We ran GGA-PBEsol on orthorhombic TaWNb₂C₄ in Pmm2, No. 25 and found that its formation energy is -0.22 eV per atom.
When rhombohedral In₃Ga₂AsSb₄ in R3m, No. 160 is calculated with vdW-DF3-opt1 (remark: doubtful: it includes the strain energy of another functional's geometry), the formation energy is -0.10 eV per atom.